Within DFT (PBEsol), Zn3S2Se [P63mc] is found to have a V/N of 20 Å^3/atom.